Calculated properties

RbBSe3 [P21/c] by r2SCAN+rVV10 shifted to the HSE06 gap => refractive index in the long-wavelength limit 2.24, high-frequency dielectric constant ε∞ 5.00, refractive index at 589 nm 2.37, optical birefringence (λ → ∞) 0.379, Δn(589 nm) 0.510, absorption threshold for vertical transitions at α = 1 μm⁻¹ 2.77 eV
SmZnTl [P6_3/mmc, #194] by r²SCAN => C11 148 GPa, C12 44.8 GPa, C13 40.6 GPa, C33 87.1 GPa, C44 54.5 GPa
MgNiF5 [P2_1/c, #14] by r2SCAN+U => average Bader charge of Mg 1.81 e, average Bader charge of Ni 1.78 e, average Bader charge of F -0.72 e
Nb2O2(Se2O5)(SeO3)2 [Pc] by r²SCAN => C11 94.0 GPa, C12 5.4 GPa, C13 25.3 GPa, C22 67.9 GPa, C23 8.7 GPa, C33 100 GPa
CaCuCrSe3 [P2_1/m, #11] by r²SCAN => maximum sphere-projected spin moment 2.94 μB
Ba11W4O23 [P1, #1] by r2SCAN+SOC => r2SCAN+SOC band gap 3.53 eV
Zn2NiWO6 [P21/c] by r2SCAN+U => incompressibility 182 GPa
AsF5 [I4/m, #87] by r2SCAN+rVV10 => calculated minimum direct band gap 5.30 eV
FeTi6N4 [Cmcm, #63] by r²SCAN => product of resistivity and electron mean free path along the least favourable axis 21.9 ×10⁻¹⁶ Ω m²
Zr8C4O [P-4m2] by r²SCAN => ε2^inter(0.5 eV) 47, ε2^inter(0.75 eV) 34, ε2^inter(1 eV) 28, ε2^inter(1.25 eV) 23, ε2^inter(1.5 eV) 18, ε2^inter(2 eV) 13
PbTh(AsO4)2 [C2/m, #12] by r²SCAN => enthalpy of formation -2.1 eV/atom
SrCaPd5Ge2 [P4/mmm, #123] by r²SCAN => average QTAIM atomic volume of Sr 15.7 Å^3, average QTAIM atomic volume of Ca 13.7 Å^3, average QTAIM atomic volume of Pd 20.7 Å^3, average QTAIM atomic volume of Ge 17.9 Å^3
CaZn4Ge2 [P2/m, #10] by r²SCAN => minimum Zn–Ge interatomic distance 2.53 Å, minimum Ca–Ge interatomic distance 3.16 Å
Mn4CrF10 [R-3m, #166] by HSE => max. abs. magnetic moment per Mn atom (within atomic spheres) 4.36 μB, max. abs. magnetic moment per Cr atom (within atomic spheres) 3.25 μB
C5H5CuIN3O2 [P2_1/c, #14] by r2SCAN+rVV10 => minimum Cu–I interatomic distance 2.60 Å
TaVMn [Imma, #74] by r²SCAN => C44 89.5 GPa, C55 100 GPa, C66 102 GPa
Mn2FeAl [P4mm, #99] by r²SCAN => density of states at the Fermi level 0.47 per eV per atom
AgScZrS4 [Imma] by HSE => calculated band-gap energy 1.4 eV
Fe2Ti2O7 [C2/m, #12] by r2SCAN+U shifted to the HSE06 gap => refractive index in the long-wavelength limit 2.13, high-frequency dielectric constant ε∞ 4.53, refractive index at 589 nm 2.21, optical birefringence (λ → ∞) 0.103, Δn(589 nm) 0.119, Abbe no. 18
ZrTaFe2 [P4/mmm] by r²SCAN => rigidity modulus 62.8 GPa, Young's modulus 168 GPa, lateral contraction ratio ν 0.34, calculated density 10.5 g/cm³, bulk modulus 170 GPa, A^U 0.44
CuHg2AlSe4 [I-4, #82] by r2SCAN+rVV10 => bandgap pressure coefficient αP 49.9 meV/GPa, calculated band gap volume deformation potential -3.13 eV, calculated aV (lowest direct gap) -3.13 eV, bulk modulus 62.6 GPa
SrMgAu10 [Pmmm, #47] by r²SCAN => ε2^inter(0.5 eV) 97, ε2^inter(0.75 eV) 40, ε2^inter(1 eV) 21, ε2^inter(1.25 eV) 14, ε2^inter(1.5 eV) 12, ε2^inter(2 eV) 12
Y3Mg3PdAg2 [P-62m, #189] by r²SCAN => bandwidth of hyperbolic dispersion 0.00 eV, avg. Im ε_inter for λ from 800 to 2500 nm 36
RbKCdSn [Amm2, #38] by r2SCAN shifted to the HSE06 gap => calculated absorption threshold measured from the band-gap energy 0.37 eV, absorption threshold for vertical transitions at α = 10 μm⁻¹ 1.60 eV, optical absorption coefficient for vertical transitions at a wavelength of 589 nm 47 per μm, ideal solar cell efficiency η (thickness L = 0.5 μm, direct absorption) 6.8 %
Fe8As [I4/mmm] by r²SCAN => total magnetic moment per atom 2.4 μB/atom
C11H6O4 [P-1, #2] by r2SCAN+rVV10 => effective mass of electrons at an angle of 11° to [01−1] 6.5 mₑ, effective electron mass at 11° to the a* axis 17 mₑ, effective mass of electrons at an angle of 3° to [011] 29 mₑ
C13H11CuNO4 [Cc, #9] by r2SCAN+rVV10 => absolute difference between majority- and minority-spin VBM energies 0.09 eV, absolute difference between majority- and minority-spin CBM energies 0.39 eV
PtGeS [P2_13, #198] by r²SCAN => principal EFG component Vzz at the Ge site 13.2 ×10²¹ V/m², asymmetry parameter of the electric field gradient at Ge 0.00, Ge quadrupolar coupling constant CQ (absolute value) 62.6 MHz, highest nuclear quadrupole resonance frequency of germanium 10.4 MHz, principal EFG component Vzz at the S site 0.27 ×10²¹ V/m², asymmetry parameter of the electric field gradient at S 0.00
Sr2SeS [R-3m, #166] by r2SCAN+rVV10 => bandgap pressure coefficient αP -43.2 meV/GPa, calculated band gap volume deformation potential 2.17 eV, calculated aV (lowest direct gap) 1.89 eV, bulk modulus 50.3 GPa
Yb(H2SO4)2(HSO4)2 [P-1, #2] by r2SCAN+rVV10 => enthalpy of formation -1.5 eV/atom
Sr(NH2)2 [P2_1/c, #14] by r²SCAN => CBM effective mass 0.48 mₑ
IrAuSn2 [P-3m1] by r²SCAN => unscreened free-carrier plasma energy ħω_p 6.53 eV, unscreened plasma energy (minimum over polarisation directions) 4.43 eV, position of the lowest plasmon resonance 14.54 eV, localized surface plasmon resonance quality factor −ε1/ε2 at 633 nm 0.25, solar absorptance αs (opaque) 38 %, visible light transmission (VLT) through a 10 nm film 27 %